Computed values

[MACE-MPA-0 (machine-learned potential)] Co1 Cr1 Ga1 [#107]: elastic constant C44 = 76.37 GPa, highest zone-centre vibration of the computed cell = 236.8 cm⁻¹, Poisson's ratio (Hill average) = 0.288, longitudinal speed of sound in a polycrystal = 4.989 km/s, transverse speed of sound in a polycrystal = 2.721 km/s, elastic Debye temperature = 395.8 K
[PET-OMat-S (machine-learned potential)] Hf4 Ni1 [#139]: elastic constant C44 = 58.75 GPa, highest zone-centre vibration of the computed cell = 141.0 cm⁻¹, Poisson's ratio (Hill average) = 0.325, longitudinal speed of sound in a polycrystal = 3.524 km/s, transverse speed of sound in a polycrystal = 1.795 km/s, elastic Debye temperature = 221.7 K
[SevenNet-l3i5 (machine-learned potential)] ordered Mg0.5Zn0.5Pd3Cu2 [#164], (1+1) SL: elastic constant C44 = 24.86 GPa, Poisson's ratio (Hill average) = 0.420, longitudinal speed of sound in a polycrystal = 4.174 km/s, transverse speed of sound in a polycrystal = 1.548 km/s, elastic Debye temperature = 216.2 K
[SevenNet-0 (machine-learned potential)] Pt4 Ti1 [#166]: elastic constant C44 = 16.80 GPa, highest zone-centre vibration of the computed cell = 206.6 cm⁻¹, Poisson's ratio (Hill average) = 0.426, longitudinal speed of sound in a polycrystal = 3.243 km/s, transverse speed of sound in a polycrystal = 1.163 km/s, elastic Debye temperature = 157.8 K
[EAM (force field)] Ta2WTi [P4/mmm]: elastic constant C44 = 103.6 GPa, highest zone-centre vibration of the computed cell = 242.1 cm⁻¹, Poisson's ratio (Hill average) = 0.323, longitudinal speed of sound in a polycrystal = 4.453 km/s, transverse speed of sound in a polycrystal = 2.276 km/s, elastic Debye temperature = 293.9 K
[MACE-MPA-0 (machine-learned potential)] wurtzite carborundum: elastic constant C44 = 128.2 GPa, Poisson's ratio (Hill average) = 0.202, Vickers hardness (empirical estimate) = 24.42 GPa, longitudinal speed of sound in a polycrystal = 11.76 km/s, transverse speed of sound in a polycrystal = 7.182 km/s, elastic Debye temperature = 1074 K; vs experiment: SiC (6H, P63mc): Knoop hardness = 2480 kgf/mm²; SiC (alpha, P63mc): Poisson's ratio = 0.142 (ceramic, 298 K, sintered, >98 wt% SiC, bulk density 3.14-3.18 g/cm3); SiC (phase not stated): longitudinal speed of sound = 12099 m/s (ceramic), transverse speed of sound = 7485 m/s (ceramic), Debye temperature = 1200 K (298 K)
[DFT (PBEsol)] NiAs-type barium monoxide: elastic constant C44 = 25.02 GPa, Poisson's ratio (Hill average) = 0.326, longitudinal speed of sound in a polycrystal = 4.256 km/s, transverse speed of sound in a polycrystal = 2.161 km/s, elastic Debye temperature = 266.2 K; vs experiment: BaO (rock salt, Fm-3m): Poisson's ratio = 0.256 (single crystal, 298 K, Hill average from single-crystal constants, ultrasonic pulse), longitudinal speed of sound = 4.528 km/s (296 K, adiabatic, Hill average of single-crystal constants, ultrasonic pulse), transverse speed of sound = 2.476 km/s (296 K, adiabatic, Hill average of single-crystal constants, ultrasonic pulse), Debye temperature = 370 K (calorimetric, from very high temperature heat capacity)
[PET-MAD-S 1.6 (machine-learned potential)] NaPoS2 [I41/amd]: elastic constant C44 = 14.54 GPa, highest zone-centre vibration of the computed cell = 266.4 cm⁻¹, Poisson's ratio (Hill average) = 0.295, longitudinal speed of sound in a polycrystal = 3.946 km/s, transverse speed of sound in a polycrystal = 2.128 km/s, elastic Debye temperature = 245.3 K
[PET-OMat-S (machine-learned potential)] Al2 Ni3 Ta1 [#123]: elastic constant C44 = 117.9 GPa, Poisson's ratio (Hill average) = 0.331, longitudinal speed of sound in a polycrystal = 5.408 km/s, transverse speed of sound in a polycrystal = 2.719 km/s, elastic Debye temperature = 388.6 K
[SevenNet-l3i5 (machine-learned potential)] AgHgGa2O4 [P-6m2]: elastic constant C44 = 11.92 GPa, highest zone-centre vibration of the computed cell = 641.1 cm⁻¹, Poisson's ratio (Hill average) = 0.358
[MACE-MPA-0 (machine-learned potential)] Ba1 Ga1 Pt1 Sn2 [#107]: elastic constant C44 = 31.80 GPa, Poisson's ratio (Hill average) = 0.289, longitudinal speed of sound in a polycrystal = 3.380 km/s, transverse speed of sound in a polycrystal = 1.843 km/s, elastic Debye temperature = 206.8 K
[MACE-MPA-0 (machine-learned potential)] Hf1 Ru1 Si1 [#187]: elastic constant C44 = 59.50 GPa, highest zone-centre vibration of the computed cell = 284.7 cm⁻¹, Poisson's ratio (Hill average) = 0.384, longitudinal speed of sound in a polycrystal = 4.517 km/s, transverse speed of sound in a polycrystal = 1.958 km/s, elastic Debye temperature = 261.1 K
[SevenNet-l3i5 (machine-learned potential)] SrRhNiBiSb [P4/nmm], 1 + 1 superlattice: elastic constant C44 = 16.32 GPa, highest zone-centre vibration of the computed cell = 195.4 cm⁻¹, Poisson's ratio (Hill average) = 0.374, longitudinal speed of sound in a polycrystal = 3.406 km/s, transverse speed of sound in a polycrystal = 1.527 km/s, elastic Debye temperature = 181.0 K
[DFT (PBEsol)] gallium orthovanadate [#82]: elastic constant C44 = 3.06 GPa, median energy of the optical transitions = 6.006 eV, Poisson's ratio (Hill average) = 0.150
[PBEsol+D3(BJ)] wurtzite germanium carbide: elastic constant C44 = 117.0 GPa, Poisson's ratio (Hill average) = 0.172, Vickers hardness (empirical estimate) = 22.27 GPa, longitudinal speed of sound in a polycrystal = 7.939 km/s, transverse speed of sound in a polycrystal = 4.996 km/s, elastic Debye temperature = 717.3 K
[PET-OMat-S (machine-learned potential)] α-uranium disilicide: elastic constant C44 = 65.09 GPa, Poisson's ratio (Hill average) = 0.313, longitudinal speed of sound in a polycrystal = 4.609 km/s, transverse speed of sound in a polycrystal = 2.405 km/s, elastic Debye temperature = 306.4 K